DFT results

r²SCAN gives C2 Hf1 Nb2 (Immm) a modulus of rigidity of 138 GPa and an E-modulus of 341 GPa.
r²SCAN predicts that Cu1 Ga3 Mg3 (C2/m) has a modulus of rigidity of 29 GPa and an E-modulus of 75 GPa.
r²SCAN predicts that Fe3 Ge1 Mn2 (P63/mmc) has a modulus of rigidity of 77 GPa and an E-modulus of 191 GPa.
r²SCAN+rVV10 gives Bi3 S6 Sb1 (P21/m) a modulus of rigidity of 17 GPa and an E-modulus of 44 GPa.
GGA-PBEsol predicts that Co4ZnGa11 (P2/m) has a modulus of rigidity of 68 GPa and an E-modulus of 172 GPa.
r²SCAN predicts that Cd1 Mg1 S2 (P-4m2) has a modulus of rigidity of 19 GPa and an E-modulus of 51 GPa.
r²SCAN gives Nb1 W3 (Fm-3m) a modulus of rigidity of 127 GPa and an E-modulus of 331 GPa.
r²SCAN+rVV10 predicts that S4 Sn3 (C2/m) has a modulus of rigidity of 21 GPa and an E-modulus of 54 GPa.
r²SCAN predicts that B1 H1 O4 Zn2 (P21) has a modulus of rigidity of 22 GPa and an E-modulus of 54 GPa.
r²SCAN predicts that Al2 La1 Si2 (P-3m1) has a modulus of rigidity of 43 GPa and an E-modulus of 109 GPa.
r²SCAN gives Ba2 F18 Zn7 (P-1) a modulus of rigidity of 31 GPa and an E-modulus of 83 GPa.
r²SCAN predicts that Bi1 Gd3 O3 (C2/m) has a modulus of rigidity of 44 GPa and an E-modulus of 114 GPa.